Q: What does rev-vdW-DF2 give for the band of the bend of CH bonded to two C and Hf (mixed with the C-C stretch of CH bonded to two C and Hf; the highest in wavenumber of 6 such; 4 modes per cell) at the reacting site after the step O-H* + HfCp2Me2 → O-Hf(C5H5)2Me* + CH4 on α-cristobalite SiO2(101) with 4.9 single silanols per nm² (1.6 nm² cell) (remark: such values missed their lab check in r2SCAN+rVV10; the product may have lower forms)?
A: The harmonic wavenumber (intensity-weighted mean) is 1428 cm-1.

Q: What does PBEsol give for the band of the scissor of NH2 bonded to Si (6 modes per cell) at the reacting site before the step N-H* + HfBr4 → N-HfBr3* + HBr on β-Si3N4(0001) surface terminated with 6.0 NH2 and 6.0 NH per nm² (cell area 1.5 nm²) (remark: such values missed their lab check in r2SCAN+rVV10)?
A: The harmonic wavenumber (intensity-weighted mean) is 1447 cm-1.

Q: What does r²SCAN+rVV10 give for the band of the torsion of CH3 bonded to C (mixed with the motion of the slab's own bonds; one mode per cell) at the reacting site after the step N-H* + Hf(NEtMe)4 → N-Hf(NEtMe)3* + HNEtMe on Si(100)-(2×1) with coadsorbed NH2 and H (one pair per dimer, all NH2 along one edge of the dimer row) (cell area 1.2 nm²) (remark: the product may have lower forms; less sure, as it couples to atoms that were held)?
A: The harmonic wavenumber is 315 cm-1 and the harmonic wavenumber with D in place of H is 249 cm-1.